Calculated properties

V$_2$Sc$_5$C$_7$ (Cmmm, #65)
functional: PBE
lattice parameter a: 7.720 Å
unit-cell edge length b: 13.77 Å
lattice parameter c: 3.230 Å

IrCu (Cmmm)
functional: PET-OMat-S (machine-learned potential)
remark: without LO-TO splitting
maximum zone-center phonon frequency (no LO-TO splitting): 231 cm⁻¹

PtMoS$_4$ (P-3m1, #164), uniaxial strain ε = +2% along [0001]
functional: PBE+D3(BJ)
lattice parameter a: 3.233 Å
lattice parameter c: 23.59 Å
ρ: 6.519 g cm⁻³
⟨d$_{NN}$⟩: 2.419 Å
shortest Pt–neighbor distance in the first coordination shell: 2.394 Å
largest Pt–ligand distance in the first coordination shell: 2.466 Å

MoGe$_2$ (Pnma, #62), [100] axis strained by +3.6%, remaining dimensions unchanged
functional: r2SCAN
density of states N(E) averaged over approximately E$_F$ ± 0.4 eV: 0.141 states/eV per atom

Nd2CrSbO6 (I4mm)
functional: PBE+U
remark: 4f levels left out
calculated lowest unoccupied minus highest occupied band energy on the Brillouin-zone sampling grid (can exceed the band gap, 0 if smaller than 0.1 eV): 2.02 eV

cubic AlP, [110]–[001] shear strain: +3.38%
functional: LDA
E(ε) − E(0): 4.404 meV atom⁻¹
tangential stress: 2.080 GPa

ZnSiN$_2$ (P-6m2, #187)
functional: LDA
density of states N(E) averaged over approximately E$_F$ ± 0.2 eV: 0.269 states/eV per atom
⟨v$_F$⟩: 5.507 10⁵ m/s

TaNb6Co6C8 (P6/m)
functional: PBE
atomic volume: 11.3 Å3/atom

GeP, 2D slab, both in-plane lattice constants changed by -1.2%
functional: PW91
ionization potential (IP): 5.52 eV

MnFeP2 (Pmc21)
functional: PET-OMat-S (machine-learned potential)
relative energy vs. Pmn21 ordering: -2.234 meV atom⁻¹

SnAu$_2$Eu (Fm-3m, #225)
functional: PBEsol
⟨v$_F$⟩: 3.241 10⁵ m/s
maximum site-projected spin moment: 6.603 μB

B$_3$P$_2$As (Cmc2$_1$, #36)
functional: SevenNet-l3i5 (machine-learned potential)
θ$_D$^el: 672.3 K

InLuAsCl, 2D slab
functional: PBE0@PBE
calculated band gap: 3.08 eV

MoSn (P213)
functional: PET-MAD-S 1.6 (machine-learned potential)
ΔE$_f$: 0.31 eV per atom

HfSSe (R3m, #160), uniaxial strain ε = -2.4% along [1-100]
functional: r2SCAN+D3(BJ)
lattice parameter a: 3.525 Å
lattice parameter c: 19.11 Å
ρ: 6.902 g cm⁻³
⟨d$_{NN}$⟩: 2.576 Å
shortest Hf–neighbor distance in the first coordination shell: 2.531 Å
largest Hf–ligand distance in the first coordination shell: 2.681 Å

Ca$_5$As$_3$H (P6$_3$/mcm, #193), -2% isotropic strain within the (0001) plane
functional: MACE-MPA-0+D3(BJ) (machine-learned potential)
E(ε) − E(0): 8.430 meV atom⁻¹
avg. in-plane stress (+ = tension): -3.099 GPa